DFT results

ZrSi4C5 in I-4
functional: PET-MAD-S 1.6 (machine-learned potential)
cell volume per atom: 11 Å^3/atom